Simulation summary

dissociation of adsorbed cyclo[CH(SiCl)CHCHCHCH] into adsorbed Cp and adsorbed SiCl on Ru/Si-terminated CsCl-type RuSi(110) by RPBE//rev-vdW-DF2 (remark: not checked against measurements) → ΔE_rxn (species adsorbed separately) 0.39 eV
BiSbTe3 (P2/m, monoclinic), lanthanum atom occupying a bismuth lattice site, ordered alloy, elemental reference states for all atomic chemical potentials by DFT-HSE06 (remark: an unsure finite-size correction; a hybrid suits this metal reservoir poorly; not checked against measurements) → formation energy (E_F = E_g/2) -3.49 eV, ground-state defect charge for E_F − E_V = E_g/2 0.00 e, ΔE_f(q = 0) with the Fermi energy at the VBM -3.49 eV
gaseous WOI2, p = 10 Pa, p(N2) = 100 Pa by unimolecular rate theory on ωB97M(2)//PBE0-D3(BJ) (remark: the same calculation in ωB97M-V missed its lab check on main-group rates) → decadic logarithm of the maximum total rate coefficient for single-step unimolecular decomposition in s⁻¹ at 100 °C -31.7, decadic logarithm of the maximum total rate coefficient for single-step unimolecular decomposition in s⁻¹ at 200 °C -22.4, decadic logarithm of the maximum total rate coefficient for single-step unimolecular decomposition in s⁻¹ at 300 °C -16.5, decadic logarithm of the maximum total rate coefficient for single-step unimolecular decomposition in s⁻¹ at 400 °C -12.3
hydroxylated alpha-phase Al2O3 (0001) with 15.3 × 10¹⁴ bridging OH groups per cm², O atom (in C12H27HfO3; bonded to C and Hf; accepting an H bond from O; O-C 1.41 Å, O-Hf 2.01 Å) of the adsorbed product of the step O-H* + Hf(OtBu)4 → O-Hf(OtBu)3* + tBuOH, areal coverage of 0.73 per square nanometer by r²SCAN on r²SCAN+rVV10 geometries (remark: the product may have lower forms) → net Bader charge of the oxygen atom in the ground state -1.25 e, q_Bader(O) with the core hole (hole charge included) -0.73 e, change in adsorbate Bader electron population from the ground state to the core-hole state (overestimates electron transfer) 0.15
He + Nb system (two neutral atoms in free space), lowest state found, a positive value means Nb is the positive end of the dipole by scalar-relativistic r²SCAN → μ at 0.7 Å separation 1.26 D, μ at 0.8 Å separation 1.31 D, μ at 0.9 Å separation 1.25 D, μ at 1 Å separation 1.10 D, μ at 1.1 Å separation 0.91 D, μ at 1.2 Å separation 0.69 D
bilayer of H-MoSTe (Te-Mo-S from the bottom) on MoSe2 midway between AbA BaB and AbA CbC stacking, stacking notation starts at the bottom, capitals mark anions, common in-plane lattice imposed on the layers by HSE06-D3(BJ) on r²SCAN+rVV10 geometries (remark: not checked against measurements) → ΔV (top vacuum − bottom vacuum) -1494.4 mV
GaInZnO4 (R3m, rhombohedral), yttrium atom occupying a zinc lattice site, modeled as ordered, 1 x 10^20 defects per cm^3 of charge +1, ignoring phonon scattering by free carriers, mean over all directions by PBEsol (partly with r²SCAN force constants) + T-matrix and Boltzmann transport (remark: the same calculation in r2SCAN missed its lab check on dopants that give free carriers; the defect's scattering is probably a little low; the real, disordered material conducts heat much less well; probably a little high, from the phonon mesh) → relative reduction in κ_ph (300 K) 16 %, defect-induced thermal resistivity at 300 K 8.4 m K/kW
Pca2₁ ZrO2 with Sc on 6.25% and Nb on 6.25% of the cation sites, zero external stress, single Zr28Sc2Nb2O64 SQS cell, concerted ferroelectric switching via tetragonal geometry by r²SCAN+rVV10 → mean displacement of the anion sublattice relative to the cation sublattice 0.575 Å, effective charge of an anion over its travel -1.98 e
decomposition of surface-bound AlBr2 to surface-bound AlBr and bromine adatom on Mo(111) by optB88-vdW//rev-vdW-DF2 (remark: the same calculation in rev-vdW-DF2 missed its lab check) → activation energy from the adsorbed reactant 0.05 eV
gaseous SiFCl2, name: dichlorofluorosilyl radical by binary-encounter-Bethe (BEB) theory on Hartree-Fock orbitals with an ωB97M-V threshold → peak electron-impact total ionization cross section (TICS) 9.26 Å²
a-InGaZnO (In:Ga:Zn = 10:1:1), Zn atom (bonded to 4 O at 1.92 to 2.06 Å), defect-free, melt-quenched sample 4 by LAK on r²SCAN geometries (remark: such values missed their lab check; a learned potential made the glass) → QCC C_Q for Zn-67 17.6 MHz
4-layer MoS2 slab in the AbA-BcB-CaC-AcA configuration, stacking listed bottom to top, anions in uppercase by HSE06 on r²SCAN+rVV10 geometries (remark: not checked against measurements) → zone-center VBM energy with the top-side vacuum level set to zero -5.805 eV, layer 1 character of the valence-band maximum (bottom layer = 1) 7 %, layer 2 character of the valence-band maximum (bottom layer = 1) 35 %, layer 3 character of the valence-band maximum (bottom layer = 1) 46 %, layer 4 character of the valence-band maximum (bottom layer = 1) 12 %, E_C(K) − E_vac,top -4.313 eV